DFT results

When the gas-phase dissociative ionization e⁻ + TiCl2(NEt2) → TiCl(NEt2) + Cl⁺ + 2 e⁻ is calculated with PBE0-D3(BJ)//ωB97X-D3(BJ) (remark: not checked against measurements), the thermochemical threshold energy at 0 K is 17.73 eV.

We ran PBE0-D3(BJ)//ωB97X-D3(BJ) on the gas-phase dissociative ionization e⁻ + HfCl2(OMe)2 → HfCl2(OMe) + OCH3⁺ (rearranged) + 2 e⁻ (remark: not checked against measurements) and found that its thermochemical threshold energy at 0 K is 12.42 eV.

When the gas-phase dissociative electron attachment e⁻ + Te(iPr)Cl → Te(iPr) + Cl⁻ is calculated with ωB97M-V//ωB97X-D3(BJ) (remark: not checked against measurements; a structure keeps a stray imaginary mode), the thermochemical threshold energy at 0 K is -0.91 eV.

When the gas-phase ion-pair formation e⁻ + SiH2Et2 → SiHEt2⁺ + H⁻ + e⁻ is calculated with PBE0-D3(BJ)//ωB97X-D3(BJ) (remark: not checked against measurements), the thermochemical threshold energy at 0 K is 9.69 eV.

When the gas-phase dissociative ionization e⁻ + WO2(OMe)2 → WO2(OMe) + OCH3⁺ (rearranged) + 2 e⁻ is calculated with ωB97M-V//ωB97X-D3(BJ) (remark: not checked against measurements), the thermochemical threshold energy at 0 K is 11.71 eV.

We ran B2GP-PLYP-D3(BJ)//ωB97X-D3(BJ) on the gas-phase dissociative electron attachment e⁻ + TiCl4(OMe2) → TiCl3(OMe2) + Cl⁻ (remark: not checked against measurements) and found that its thermochemical threshold energy at 0 K is -0.27 eV.

We ran r²SCAN-D4//ωB97X-D3(BJ) on the electron-impact fragmentation of RhH(PF3)2 gas into the cation Rh(PF3)2⁺ and the atomic anion H⁻ (remark: not checked against measurements) and found that its thermochemical threshold energy at 0 K is 9.57 eV.

We ran CCSD(T)//ωB97X-D3(BJ) on the electron-impact fragmentation of AsClBr2 gas into the cation AsBr2⁺ and the atomic anion Cl⁻ (remark: not checked against measurements) and found that its thermochemical threshold energy at 0 K is 7.91 eV.

When the gas-phase dissociative ionization e⁻ + NEtMe2 → (CH3)2NCHCH3⁺ + H + 2 e⁻ (parent molecule: ethyldimethylamine) is calculated with CCSD(T)//ωB97X-D3(BJ), the thermochemical threshold energy at 0 K is 8.98 eV.

We ran ωB97M-V//ωB97X-D3(BJ) on the gas-phase dissociative electron attachment e⁻ + Ta(NtBu)(NH2)2 → Ta(NH2)2 + NtBu⁻ (remark: not checked against measurements) and found that its thermochemical threshold energy at 0 K is 5.60 eV.

When dissociative electron ionisation of an isolated CHFI molecule into CHI⁺, atomic fluorine and 2 outgoing electrons is calculated with r²SCAN-D4//ωB97X-D3(BJ) (remark: not checked against measurements), the thermochemical threshold energy at 0 K is 13.51 eV.

We ran ωB97M-V//ωB97X-D3(BJ) on dissociative electron attachment to gas-phase SnCl3(NSi2H6) yielding SnCl2(NSi2H6)⁻ + Cl (remark: not checked against measurements) and found that its thermochemical threshold energy at 0 K is -0.29 eV.

When the gas-phase dissociative ionization e⁻ + TaO(OMe)3 → Ta(OMe)3 + O⁺ + 2 e⁻ is calculated with B2GP-PLYP-D3(BJ)//ωB97X-D3(BJ) (remark: not checked against measurements), the thermochemical threshold energy at 0 K is 21.63 eV.

We ran PBE0-D3(BJ)//ωB97X-D3(BJ) on dissociative electron capture by gaseous RuF2Cl to give RuFCl + F⁻ (remark: not checked against measurements) and found that its thermochemical threshold energy at 0 K is 0.14 eV.

When dissociative electron attachment to gas-phase NiClBr yielding NiBr⁻ + Cl is calculated with PBE0-D3(BJ)//ωB97X-D3(BJ) (remark: not checked against measurements; a ground state's spin is unsure), the thermochemical threshold energy at 0 K is 2.37 eV.

When the gas-phase dissociative ionization e⁻ + Ir(C5Me5)(CO) → Ir(CO)⁺ + C5Me5 + 2 e⁻ is calculated with r²SCAN-D4//ωB97X-D3(BJ) (remark: not checked against measurements; a ground state's spin is unsure), the thermochemical threshold energy at 0 K is 12.05 eV.

When the gas-phase dissociative electron attachment e⁻ + MoO2Cl(OtBu) → MoO2(OtBu) + Cl⁻ is calculated with ωB97M-V//ωB97X-D3(BJ) (remark: not checked against measurements), the thermochemical threshold energy at 0 K is 0.65 eV.

When the gas-phase dissociative ionization e⁻ + InMe(dmp) → In(dmp) + CH3⁺ + 2 e⁻ (dmp: 3-dimethylaminopropyl) is calculated with ωB97M-V//ωB97X-D3(BJ) (remark: not checked against measurements), the thermochemical threshold energy at 0 K is 11.04 eV.

We ran B2GP-PLYP-D3(BJ)//ωB97X-D3(BJ) on the gas-phase electron-impact dissociative ionization Si(O)H + e⁻ → O⁺ + SiH + 2e⁻ (remark: not checked against measurements) and found that its thermochemical threshold energy at 0 K is 19.66 eV.

We ran ωB97M-V//ωB97X-D3(BJ) on the gas-phase dissociative electron attachment e⁻ + ZnH(OSiMe3) → ZnH + OSiMe3⁻ (remark: not checked against measurements) and found that its thermochemical threshold energy at 0 K is 1.68 eV.

We ran ωB97M-V//ωB97X-D3(BJ) on the gas-phase dissociative electron attachment e⁻ + InMe2(tBu) → InMe2 + tBu⁻ (remark: not checked against measurements) and found that its thermochemical threshold energy at 0 K is 2.35 eV.

When the gas-phase electron-impact dissociative ionization MoF4Cl2 + e⁻ → Cl⁺ + MoF4Cl + 2e⁻ is calculated with r²SCAN-D4//ωB97X-D3(BJ) (remark: not checked against measurements), the thermochemical threshold energy at 0 K is 15.31 eV.

We ran B2GP-PLYP-D3(BJ)//ωB97X-D3(BJ) on electron-induced dipolar dissociation (DD) of an isolated LiF molecule into Li⁺ and F⁻ (remark: not checked against measurements) and found that its thermochemical threshold energy at 0 K is 7.93 eV.

We ran r²SCAN-D4//ωB97X-D3(BJ) on dissociative electron ionisation of an isolated PBr molecule into P⁺, neutral Br and 2 outgoing electrons (remark: not checked against measurements) and found that its thermochemical threshold energy at 0 K is 13.56 eV.

When the gas-phase dissociative ionization e⁻ + RhCp(py) → Rh(py) + Cp⁺ + 2 e⁻ (py: pyridine) is calculated with r²SCAN-D4//ωB97X-D3(BJ) (remark: not checked against measurements), the thermochemical threshold energy at 0 K is 12.04 eV.

We ran r²SCAN-D4//ωB97X-D3(BJ) on the gas-phase dissociative ionization e⁻ + AsEt2 → AsEt⁺ + C2H5 + 2 e⁻ (remark: not checked against measurements) and found that its thermochemical threshold energy at 0 K is 10.78 eV.

We ran r²SCAN-D4//ωB97X-D3(BJ) on the gas-phase ion-pair formation e⁻ + RhCp(C2H4)(CO) → RhCp(C2H4)⁻ + CO⁺ + e⁻ (remark: not checked against measurements) and found that its thermochemical threshold energy at 0 K is 15.22 eV.

When dissociative electron capture by gaseous BCl(NH2)2 to give B(NH2)2 + Cl⁻ is calculated with B2GP-PLYP-D3(BJ)//ωB97X-D3(BJ) (remark: not checked against measurements), the thermochemical threshold energy at 0 K is 1.73 eV.

We ran PBE0-D3(BJ)//ωB97X-D3(BJ) on the gas-phase ion-pair formation e⁻ + SbMe2(SMe) → SbMe2⁺ + SMe⁻ + e⁻ (remark: not checked against measurements) and found that its thermochemical threshold energy at 0 K is 8.35 eV.

When the gas-phase dissociative electron attachment e⁻ + BCpCl2 → BCl2⁻ + Cp is calculated with CCSD(T)//ωB97X-D3(BJ) (remark: not checked against measurements), the thermochemical threshold energy at 0 K is 2.26 eV.

We ran CCSD(T)//ωB97X-D3(BJ) on the gas-phase ion-pair formation e⁻ + B(allyl)Me2 → BMe2⁺ + allyl⁻ + e⁻ (remark: not checked against measurements) and found that its thermochemical threshold energy at 0 K is 9.35 eV.

We ran ωB97M-V//ωB97X-D3(BJ) on dissociative electron capture by SCl yielding S⁻ + Cl in the gas phase (remark: not checked against measurements) and found that its thermochemical threshold energy at 0 K is 0.88 eV.